Calculated properties

VTe₂ (space group R3m, No. 160) / HSE06+D3(BJ) / net magnetic moment μ: 0.33 Bohr magnetons per atom
MnNi2Ga (space group P4/mmm) / HISS / net magnetic moment μ: 1.23 Bohr magnetons per atom [expt.: MnNi2Ga (Fm-3m): saturation moment per atom 1.04 μB]
MnRh₂WO₈ (space group P2/m, No. 10) / OFR2 / net magnetic moment μ: 0.26 Bohr magnetons per atom
Ru3CoAgAl4 (space group Fmm2), +1.2% biaxial strain in the (001) plane / DFT (r2SCAN) / net magnetic moment μ: 0.31 Bohr magnetons per atom
Co₂Pt₂Cu₃ (space group C2/m, No. 12) / hybrid DFT (HSE06) / net magnetic moment μ: 0.69 Bohr magnetons per atom
Sc2VAlO6 (space group R3) / DFT (r2SCAN) / net magnetic moment μ: 0.20 Bohr magnetons per atom
infinite-layer YNiO₂ (space group P4/mmm, No. 123) / hybrid DFT (HSE06) (remark: doubtful) / net magnetic moment μ: 0.24 Bohr magnetons per atom
B2 CoFe, uniaxial strain ε = +1.6% along [001] / mTASK / net magnetic moment μ: 2.47 Bohr magnetons per atom [expt.: unstrained CoFe (Pm-3m): saturation moment per atom 2.4 μB (nearly complete atomic order)]
InZnVF6 (space group P312), spins ferromagnetic / DFT (r2SCAN) / net magnetic moment μ: 0.22 Bohr magnetons per atom
Co3B (space group I-42m) / DFT (r2SCAN) / net magnetic moment μ: 1.10 Bohr magnetons per atom [expt.: Co3B (Pnma): saturation moment per atom 0.84 μB (printed per 3d atom)]
MgCdCoAs₂O₈ (space group P1, No. 1) / r²SCANh / net magnetic moment μ: 0.23 Bohr magnetons per atom
Cs₂UBr₆ (space group Fm3̄m, No. 225) / DFT (PBEsol) / net magnetic moment μ: 0.22 Bohr magnetons per atom
Mn2CoSi (space group F-43m) / DFT (r2SCAN) / net magnetic moment μ: 2.10 Bohr magnetons per atom
RuCuAl (space group Imma, No. 74), uniaxial strain ∥ [001]: +1%, transverse dimensions constant / DFT (PBEsol) / net magnetic moment μ: 0.16 Bohr magnetons per atom
Cd2Mn2SSe3 (space group P1), +2.4% uniaxial strain along [001] / hybrid DFT (HSE06) / net magnetic moment μ: 0.00 Bohr magnetons per atom
Eu₂Zn₇Al (space group P4̄m2, No. 115), uniaxial strain ∥ [110]: +2%, transverse dimensions constant / hybrid DFT (HSE06) / net magnetic moment μ: 1.46 Bohr magnetons per atom